LaMn4Si2 (space group P42/mnm); r²SCAN; slope of ln(magnetic moment) vs. ln(volume) 0.68; modulus of hydrostatic compression 80.6 GPa